Simulation summary

With r2SCAN on r2SCAN+rVV10 geometries, we obtain for a surface W atom (bonded to 10 W, and to N of the adsorbate; 0.1 Å above the adsorbate-free surface's top heavy atom; one of 2 alike) beside intact adsorbed SiMe2(NMe2)2 on bare W(110) slab (θ = 0.88 nm⁻²) (remark: at best metastable, as a reacted form is lower) a Bader charge of W (ground state) of 0.18 e, a Bader charge of W (with the core hole, counting its charge) of -0.40 e and a range of the initial-state W 4f7/2 shifts over the like atoms (highest less lowest) of 0.06 eV.